DFT-PBEsol predicts that Ni in Fm-3m (in tension along [110], other stresses relaxed) has a volume change at 1% tensile strain of 0.5 %, a volume change at 2.5% tensile strain of 1.0 %, a volume change at 5% tensile strain of 1.8 %, a volume change at 6.2% tensile strain of 2.1 %, a volume change at 7.5% tensile strain of 2.3 % and a volume change at 8.5% tensile strain of 2.4 %.
DFT (r2SCAN) predicts that W in Im-3m (in tension along [210], other stresses relaxed) has a volume change at 15% tensile strain of 5.6 %.
DFT (r2SCAN) predicts that Mo (molybdenum) in Im-3m (under equibiaxial tensile strain in the (100) plane, relaxed along the normal) has a ΔV/V_0 at 0.8% biaxial strain of 1.1 %, a ΔV/V_0 at 2% biaxial strain of 2.7 %, a ΔV/V_0 at 4% biaxial strain of 5.5 %, a ΔV/V_0 at 6% biaxial strain of 8.3 %, a ΔV/V_0 at 8% biaxial strain of 10.7 % and a ΔV/V_0 at 8.5% biaxial strain of 11.0 %.
DFT (r2SCAN) gives an ordered alloy formed by replacing 1 out of every 4 Al atoms with B in AlN (aluminum nitride) in P63mc (wurtzite-type, uncharged Al3BN4 cell in space group P3m1 with full (0001) monolayers of B, [0001] tensile loading with all other stresses relaxed to zero) a volume change at 15% tensile strain of 11.9 %, a volume change at 17.5% tensile strain of 14.4 % and a volume change at 20% tensile strain of 17.1 %.
DFT (r2SCAN) predicts that Ta (tantalum) in Im-3m (under equibiaxial tensile strain in the (100) plane, relaxed along the normal) has a ΔV/V_0 at 0.8% biaxial strain of 0.6 %, a ΔV/V_0 at 2% biaxial strain of 1.5 %, a ΔV/V_0 at 3% biaxial strain of 2.2 %, a ΔV/V_0 at 3.5% biaxial strain of 2.5 %, a ΔV/V_0 at 3.8% biaxial strain of 2.5 % and a ΔV/V_0 at 4% biaxial strain of 2.5 %.
DFT (r2SCAN) predicts that LiNbO3 (lithium niobate) in R3c (LiNbO3-type phase, compressed in the [10-10] direction under uniaxial stress conditions) (remark: past the first instability in r2SCAN) has a change in volume when compressed to 18% strain of -10.1 %, a change in volume when compressed to 20% strain of -11.3 %, a change in volume when compressed to 21% strain of -11.9 % and a change in volume when compressed to 22% strain of -12.4 %.
DFT (r2SCAN) gives MgO (magnesium oxide) in Fm-3m ((111)[11-2] shear loading, all other σ_ij = 0) (remark: past the first instability in r2SCAN) a volume strain ε_V under 42% applied shear strain of 20.5 %, a volume strain ε_V under 45.5% applied shear strain of 23.7 % and a volume strain ε_V under 49% applied shear strain of 27.1 %.
DFT (r2SCAN) gives SiC (silicon carbide) in F-43m ((111)[1-10] shear loading, all other σ_ij = 0) a volume strain ε_V under 42% applied shear strain of -5.3 %.